Mo3N4Ti [No. 42] / DFT-r2SCAN / DOS at EF 0.38 per eV per atom